Calculated properties

* (110)-oriented Sc<sub>3</sub>SnN surface (No. 221): DFT (PBEsol) γ<sub>surf</sub> 1.68 J m⁻²
* CuAu-type AIS: r²SCAN+rVV10 formation energy per atom -0.54 eV per atom
* Rb<sub>4</sub>ZnGa<sub>12</sub>Sb<sub>4</sub>P<sub>6</sub> (No. 217), temperature: 600, bands: hse06, carriers: electrons, doping: 19: strained cells' levels (r²SCAN, without spin-orbit coupling) deformation potential constant E<sub>1</sub> for electrons 2.3 eV
* LiCdAl3P4 (P-4m2): r²SCAN+rVV10 formation energy per atom -0.61 eV per atom
* (110)-oriented VW<sub>2</sub>Si<sub>6</sub> surface (No. 139): r2SCAN meta-GGA γ<sub>surf</sub> 2.38 J m⁻²
* TlGe<sub>2</sub>Te<sub>3</sub> (No. 162), temperature: 300: Boltzmann equation in PET-MAD, on a structure that the potential relaxed and DFT didn't average lattice thermal conductivity at 300 K from the Boltzmann transport equation with a machine-learned potential 0.46 W/(m·K), largest principal value of the lattice thermal conductivity tensor at 300 K (machine learning interatomic potential, phonon BTE) 0.52 W/(m·K), phonon thermal conductivity κ<sub>ph</sub> in the direction where it is lowest, from the Boltzmann equation with an ML potential at 300 K 0.32 W/(m·K), MLIP-based Boltzmann-transport lattice thermal conductivity anisotropy (highest/lowest direction) at 300 K 1.63, average isotopically pure lattice thermal conductivity at 300 K (BTE, machine-learning potential) 0.46 W/(m·K), mean frequency-normalised phonon linewidth at 300 K from MLIP-based Boltzmann transport 4.57 %
* LiCu<sub>4</sub>B<sub>10</sub>C<sub>10</sub>N<sub>10</sub>I<sub>5</sub> (No. 1), gap: HSE06, wavelength: 589, thickness: 500: r²SCAN with spin-orbit coupling, by independent particles and with the shift to HSE06's gap spread in the absorption edge across light polarizations with SOC 2.29 eV, upper limit of solar power conversion efficiency (PCE) for a 500 nm film with SOC included 25.5 %, IPA optical dielectric constant including spin-orbit interaction 6.84
* LiInGaAsTe2 (Imm2, No. 44): r²SCAN+rVV10 bulk modulus K 39 GPa